Simulation summary

According to r²SCAN ΔSCF on r²SCAN+rVV10 geometries, an Al atom (bonded to 3 O and Al of the surface) of the adsorbed product of the step O-H* + (O)2AlEt* → (O)3Al* + C2H6 (earlier: AlEt3 monomer binds at O-H and loses Et as C2H6, then the grafted group loses Et as C2H6 to another O-H) on (0001)-oriented α-Al2O3 with its surface hydroxylated to 15.3 bridging OH per nm² (surface coverage 0.73 nm⁻²) (remark: its lab check passed, but had no case like this; its calibration, in a metal, may not carry over; the product may have lower forms) has an Al 2p3/2 core-level binding energy (CLBE, from the surface's pre-adsorption vacuum level, aligned to one measured peak) of 77.43 eV.